Simulation summary

[PBE0-D3(BJ)//ωB97X-D3(BJ)] gas-phase dissociative electron capture by [TiF4(thf)] producing a free F atom and [TiF3(thf)]⁻ in the form of a weakly bound ion–molecule complex, thf: tetrahydrofuran (remark: not checked against measurements; a ground state's spin is unsure): 0 K thermochemical threshold energy = 5.08 eV
[ωB97M-V//ωB97X-D3(BJ)] electron-impact ion-pair formation from gas-phase BCl2(OSiH3) giving BCl(OSiH3)⁺ and Cl⁻ (remark: not checked against measurements): 0 K thermochemical threshold energy = 7.89 eV
[ωB97M-V//ωB97X-D3(BJ)] electron-impact fragmentation of IrCl3(NH2) gas into the anion IrCl3⁻ and the cation NH2⁺ (remark: not checked against measurements; a ground state's spin is unsure): 0 K thermochemical threshold energy = 10.09 eV
[r2SCAN-D4//ωB97X-D3(BJ)] gas-phase ion-pair formation e⁻ + Mg(iPr)Cl → MgCl⁻ + iPr⁺ + e⁻ (remark: not checked against measurements): 0 K thermochemical threshold energy = 7.87 eV
[B2GP-PLYP-D3(BJ)//ωB97X-D3(BJ)] gas-phase dissociative ionization e⁻ + GaH2Et → GaHEt⁺ + H + 2 e⁻ (remark: not checked against measurements): 0 K thermochemical threshold energy = 9.61 eV
[B2GP-PLYP-D3(BJ)//ωB97X-D3(BJ)] gas-phase dissociative ionization e⁻ + n-C6H14 → CH3CH2CH2CH2CH2⁺ (rearranged) + CH3 + 2 e⁻, parent molecule: hexane (remark: this method's mean absolute error is over its lab check's limit): 0 K thermochemical threshold energy = 10.59 eV
[PBE0-D3(BJ)//ωB97X-D3(BJ)] gas-phase dissociative electron attachment e⁻ + Sn(CH2Ph)Cl3 → SnCl3 + CH2Ph⁻ (remark: not checked against measurements): 0 K thermochemical threshold energy = 1.48 eV
[CCSD(T)//ωB97X-D3(BJ)] electron-impact fragmentation of Si(SH)3 gas into the positive ion Si(SH)2⁺ and the negative ion SH⁻ (remark: not checked against measurements): 0 K thermochemical threshold energy = 8.35 eV